Calculated properties

Crystal & Space group & Functional & Remark & Enthalpy of formation [eV atom⁻¹] \\
\hline
Pt3 Sc4 Zn1 & P4/mmm, No. 123 & DFT (LDA) & doubtful: it includes the strain energy of another functional's geometry & -1.03 \\